According to DFT-r2SCAN, Hf5GaSn3 intermetallic (P63/mcm, hexagonal) has a formation energy of -0.53 eV/atom.